Computed values

* Co₂FeGe (P4/mmm): DFT-HSE06 (remark: doubtful: the cell and its end members may not have kept one structure) energy of mixing from Fe3Ge and Co3Ge in the Pm-3m structure -138.6 meV/atom
* CoFe₂Ge (P4/mmm): DFT-PBEsol (remark: doubtful: the cell and its end members may not have kept one structure) energy of mixing from Fe3Ge and Co3Ge in the Pm-3m structure -14.86 meV/atom